{"formula": "a single Au adatom on Pt(111) under 3% of biaxial tension", "xc": "PBEsol", "distance to the nearest Pt atom (at the easiest hop's saddle) [Å]": 2.58, "height above the clean surface's outermost atom (at the easiest hop's saddle) [Å]": 1.99, "Bader charge (at the easiest hop's saddle) [e]": -0.01, "magnitude of its Hirshfeld spin moment (at the easiest hop's saddle) [μB]": 0.00}